Simulation summary

MgHN(110) slab [Ama2, no. 40], 7.0 Å thin film / DFT (r2SCAN) / ionization energy: 4.73 eV
ZrTi$_{2}$C$_{3}$(100) slab [I4/mmm, no. 139], 9.4 Å thin film / DFT (PBEsol) / surface energy: 3.52 J/m²
FeSeS(010) slab [P2$_{1}$/c, no. 14], 8.3 Å thin film / hybrid DFT (HSE06) (remark: doubtful: the k-points may have missed a band edge, or a crossing of bands) / ionization energy: 5.58 eV
Sc2HfCu [P4/mmm] / DFT (r2SCAN) / volume: 20.1 Å³ per atom
AuCu$_{2}$SiS$_{4}$ [I$\bar{4}$2m, no. 121], neutral vacancy on the gold sublattice (V$_{Au}$), cell size N$_{atoms}$ = 32 / AM05 (remark: doubtful: the average over energy may be far from the value at the Fermi level itself, and can even change the other way) / density of states within about 0.4 eV of the Fermi level: 0.581 states/eV per atom
Si [Ia$\bar{3}$, no. 206], sodium on a lattice site (Na$_{Si}$), 1 in every 64 substituted / DFT (PBEsol) (remark: doubtful) / substitution energy: 1.82 eV
MnAl$_{2}$Ge, (001)-oriented film, film thickness ~8 Å, plane indexed on the ordered lattice, In replacing the outermost Al atoms / hybrid DFT (HSE06) / magnetic moment: 0.85 μB per atom
V$_{8}$MoW$_{3}$Ni$_{4}$ [I4/mmm, no. 139] / HSE12 (remark: doubtful: the cells may be in different spin or electronic states, so their differences needn't come from the stated change) / density of states within about 0.4 eV of the Fermi level: 0.690 states/eV per atom